Computed values

Task: estimate the DD-r2SCANH result for orthorhombic KClO4.
Answer: Eg^dir − Eg (DD-r2SCANH) 0.04 eV

Q: What does DD-r2SCANH with spin-orbit coupling give for Ba3AsAt3 [No. 47]?
A: The Eg^dir − Eg (DD-r2SCANH) is 0.04 eV.

Task: estimate the DD-r2SCANH with spin-orbit coupling result for TiCuLiBr6 [No. 1].
Answer: Eg^dir − Eg (DD-r2SCANH) 0.13 eV

Task: estimate the DD-r2SCANH with spin-orbit coupling result for Nb3SBr7 [No. 156].
Answer: Eg^dir − Eg (DD-r2SCANH) 0.00 eV

Task: estimate the DD-r2SCANH with spin-orbit coupling result for Tl4TeO5 [No. 76].
Answer: Eg^dir − Eg (DD-r2SCANH) 0.00 eV

Task: estimate the DD-r2SCANH with spin-orbit coupling result for LiSrN [P42/mmc].
Answer: Eg^dir − Eg (DD-r2SCANH) 0.61 eV

Task: estimate the DD-r2SCANH with spin-orbit coupling result for WSrBa2O6 [No. 12].
Answer: Eg^dir − Eg (DD-r2SCANH) 0.13 eV

Q: What does DD-r2SCANH with spin-orbit coupling give for Na3BiMg2O6 [C2/m]?
A: The Eg^dir − Eg (DD-r2SCANH) is 0.18 eV.

Q: What does DD-r2SCANH with spin-orbit coupling give for Sr2Lu2Hg3O8 [R-3m]?
A: The Eg^dir − Eg (DD-r2SCANH) is 0.15 eV.

Q: What does DD-r2SCANH with spin-orbit coupling give for Re2Se3S [P-1]?
A: The Eg^dir − Eg (DD-r2SCANH) is 0.03 eV.

Task: estimate the DD-r2SCANH with spin-orbit coupling result for NH4SnI5 [No. 111].
Answer: Eg^dir − Eg (DD-r2SCANH) 0.10 eV

Q: What does DD-r2SCANH give for Si5O(PO4)6 [R-3]?
A: The Eg^dir − Eg (DD-r2SCANH) is 0.00 eV.

Q: What does DD-r2SCANH with spin-orbit coupling give for beta-ZrNCl?
A: The Eg^dir − Eg (DD-r2SCANH) is 0.46 eV.

Task: estimate the DD-r2SCANH with spin-orbit coupling result for ScNaCs2I6 [No. 225].
Answer: Eg^dir − Eg (DD-r2SCANH) 0.00 eV

Task: estimate the DD-r2SCANH with spin-orbit coupling result for Ta3SBr7 [No. 8].
Answer: Eg^dir − Eg (DD-r2SCANH) 0.02 eV

Task: estimate the DD-r2SCANH with spin-orbit coupling result for SnSr2S4 [No. 40].
Answer: Eg^dir − Eg (DD-r2SCANH) 0.00 eV

Task: estimate the DD-r2SCANH with spin-orbit coupling result for Tl2MgBr4 [I4/mmm].
Answer: Eg^dir − Eg (DD-r2SCANH) 0.33 eV

Task: estimate the DD-r2SCANH with spin-orbit coupling result for elpasolite Cs2KAlF6 [Fm-3m].
Answer: Eg^dir − Eg (DD-r2SCANH) 0.05 eV

Task: estimate the DD-r2SCANH with spin-orbit coupling result for ordered MgSe0.2S0.8 [No. 166].
Answer: Eg^dir − Eg (DD-r2SCANH) 1.07 eV

Task: estimate the DD-r2SCANH result for B2O3 [No. 169].
Answer: Eg^dir − Eg (DD-r2SCANH) 0.00 eV

Q: What does DD-r2SCANH with spin-orbit coupling give for Cu3PSeS3 [No. 31]?
A: The Eg^dir − Eg (DD-r2SCANH) is 0.00 eV.

Task: estimate the DD-r2SCANH with spin-orbit coupling result for LuK2Te2Cl [No. 194].
Answer: Eg^dir − Eg (DD-r2SCANH) 0.83 eV

Q: What does DD-r2SCANH give for Sc2Be3S6 [No. 10]?
A: The Eg^dir − Eg (DD-r2SCANH) is 0.05 eV.

Q: What does DD-r2SCANH give for LiBO2 [No. 33]?
A: The Eg^dir − Eg (DD-r2SCANH) is 0.30 eV.